Calculated properties

crystal & symmetry & case & method & average surface stress (fxx + fyy)/2 (positive in tension) [N/m] \\
\hline
TiAl3-type Ga3Nb & - & (101) slab, a half layer of Ga termination above Ga and Nb & r²SCAN & 1.8 \\
IrCr2V8 & C2/m, No. 12 & (40-3) slab, IrCr2V8 termination above IrCr2V8 & r²SCAN & 2.9 \\
Ti4MgN5 & Immm, No. 71 & (010) slab, Ti4MgN5 termination above Ti4MgN5 & r²SCAN & 3.8 \\
Mg2C3 & C2/m & (20-1) surface, ending in C over Mg, C and Mg & r²SCAN & 1.7 \\